Simulation summary

Within LDA on PBEsol geometries, tin atoms randomly occupying silicon lattice sites in NiSi (Pnma, #62) (concentration 24% on the silicon sublattice, 12.0 per 100 sites overall) is found to have a density of states at the Fermi level of 0.30 states/(eV atom).
The N_O–Sc_Zr pair in baddeleyite (ZrO2) (charge +1, spin 1/2, on the O site with 3 Zr at a mean 2.09 Å, about C1 symmetry, nucleus: O with 3 Zr at 2.06 to 2.13 Å, 2.75 Å from the atom with the most spin) was studied in r2SCAN on HSE06 geometries (remark: in a test radical the isotropic part was over 25% off the all-electron value), where its isotropic ¹⁷O hyperfine coupling a equals -9.91 MHz and its axial ¹⁷O hyperfine coupling b (A∥ = a + 2b) equals -4.88 MHz.
sphalerite-structure GaN:(Mg,W) with 12.5 at.% Mg and 4.17 at.% W relative to all cations (fully relaxed Ga40Mg6W2N48 supercell, one special quasi-random structure) was studied in HSE06 on r2SCAN+rVV10 geometries (remark: not checked against measurements), where its energy relative to the wurtzite phase equals 22.5 meV per formula unit.
Within r2SCAN+rVV10, the etch step (*O)2SiF2 + HF(g) + NH3(g) → (*O)SiF3 + *OH + NH3(g) (HF breaking the Si-O back bond, with NH3 as the proton's relay) on F-terminated α-quartz SiO2(0001) (9.7 F/nm²) (computational cell spanning 1.44 nm² in the surface plane) (remark: the saddle covers only a later part of the step) is found to have a zero-point correction to the activation barrier (from the start of the path) of -0.13 eV and a zero-point correction to the transition-state energy (relative to the separated reactants) of 0.14 eV.
The Al_Hf–Al_Hf pair in m-HfO2 (net magnetization 1 μB (q = +1), 0 μB (q = 0)) was studied in HSE06 (remark: the same atoms are lower as another defect; the host also self-traps holes; from an extrapolated curve; such barriers missed their lab check, and real ones can be far lower), where its classical capture barrier from the configuration-coordinate curves (hole capture at charge 0) equals 0.03 eV and its Marcus capture barrier (hole capture at charge 0) equals 0.04 eV.
Within HSE06 on r2SCAN geometries, an O atom (bonded to 3 Ga; 3.91 Å from the defect) at interstitial H (charge +1; as a hydroxyl; nearest metals Ga at 2.4 Å, In at 2.6 Å, Ga at 2.7 Å, Ga at 2.9 Å and Ga at 3.0 Å) in amorphous In-Ga-O with In:Ga = 1:5 (remark: such values missed their lab check; a learned potential made the glass) is found to have a quadrupole coupling C_Q of ¹⁷O of 6.64 MHz.
the step CH2CH* → CH2* + CH* on the θ phase of CuAl2, (101) facet, Al/Cu-terminated was studied in rev-vdW-DF2 (remark: this method missed its lab check; the barrier may be too low, as DFT didn't follow the whole path), where its activation barrier from the adsorbed reactant equals 1.37 eV.
the bond-breaking step CH2C(C)CH* → CH2CC* + CH* on η2-CuAl(001) (b < c < a) terminated in Al/Cu was studied in rev-vdW-DF2, where its C-C distance in the transition state (breaking bond) equals 2.01 Å, its magnitude of the transition state's imaginary frequency (rigid slab) equals 373 cm-1, its net Bader charge on the adsorbate in the transition state equals -3.43 e and its zero-point correction to the forward barrier equals -0.09 eV.
Within ωB97X-D3(BJ), the gas-phase conversion of MoOClI3 to MoOI4 via protonolysis by HI with release of HCl is found to have a Mo-Cl distance (reacting bond in the first reactant) of 2.25 Å, a Mo-Cl Mayer bond order (reacting bond in the first reactant) of 1.04, a Hirshfeld charge on the Mo in the first reactant of 0.60 e, a H-I distance (reacting bond in the second reactant) of 1.61 Å and a H-I Mayer bond order (reacting bond in the second reactant) of 0.99.
Within r2SCAN+rVV10, the removal of one surface atom as WO2Br2(g) on initially bare monoclinic WO3 (001) surface at a HBr coverage of 5.5 nm⁻² (simulation cell with a 1.08 nm² cross-section parallel to the surface) (remark: not checked against measurements; an upper bound) is found to have a removal energy (at the easiest site found, with any ligands taken from the surface) of 4.52 eV.
An ordered monolayer of the alcohol C10H5F17O (R-OH → RO* + ½ H2, R = 1H,1H,2H,2H-perfluorodecyl) on clean Al(111) (coverage 3.63 molecules nm⁻², 1 per surface cell) was studied in BEEF-vdW on rev-vdW-DF2 geometries (remark: this kind of calculation missed its lab check; such changes were mostly too negative; a thicker slab binds a little more weakly), where its change in work function on coating equals 0.18 eV.
Within LAK on r2SCAN geometries, an In atom (bonded to 6 O; 2.53 Å from the defect) at interstitial H (charge -1; as a hydroxyl; nearest metals Ga at 2.4 Å, In at 2.5 Å, In at 2.8 Å, In at 3.0 Å and In at 3.6 Å) in amorphous In-Ga-Zn oxide (In:Ga:Zn = 3:2:1) (remark: such values missed their lab check, which had only other elements; a learned potential made the glass; it may ionize in a larger cell; metals trap two of the electrons, and in HSE06 such forms are almost never as stable as charge +1) is found to have a quadrupole coupling C_Q of ¹¹⁵In of 119 MHz.